First-principles data

When Ga₅AlPNAs₄ in Cm, #8 is calculated with HSE06 (remark: doubtful: it includes the strain energy of another functional's geometry), the mixing energy relative to Ga₅AlN₂As₄ and Ga₅AlP₂As₄ in the Cm structure is 24.51 meV per atom.